We ran r2SCAN on a neutral Au vacancy defect (Vac_Au) in CaAuCuGe2 (No. 119) (supercell of 25 atoms) and found that its average outward movement of the atoms coordinating the defect site is -0.221 Å and its maximum displacement of a host atom from its unrelaxed position is 0.223 Å.

When a neutral Nb vacancy defect (Vac_Nb) (site 4 of 4) in Nb4WSe10 (No. 8) (supercell of 45 atoms) is calculated with r²SCAN+rVV10, the average outward movement of the atoms coordinating the defect site is -0.029 Å and the maximum displacement of a host atom from its unrelaxed position is 0.084 Å.

When Ni5SnGe (P4/mmm) is calculated with HSE06, the mean density of states in a window of roughly ±0.4 eV centred on E_F is 0.199 states/eV per atom.

When a neutral Sc-on-Y antisite in YScSe2 (P-3m1) (36-atom cell, from the pure elements) is calculated with optB88-vdW (remark: doubtful: it includes the strain energy of another functional's geometry), the energy of formation is 0.34 eV.

We ran r2SCAN on a neutral Y interstitial (Y_i) in Y3O (No. 182) (supercell of 24 atoms) and found that its maximum displacement of a host atom from its unrelaxed position is 0.488 Å.

When YHfSb (No. 129) is calculated with TM, the calculated electronic band gap is 0.00 eV.

When a neutral Y vacancy in Y2TiPd9 (P4/mmm) (24-atom cell, from the pure elements) is calculated with PET-OMat-S (machine-learned potential), the energy of formation is 5.04 eV.

When a neutral Se vacancy defect (Vac_Se) (site 2 of 5) in Ga8Se5S3 (No. 156) (48-atom supercell, elemental reference states) is calculated with LDA (remark: doubtful: it includes the strain energy of another functional's geometry), the energy of formation is 2.71 eV.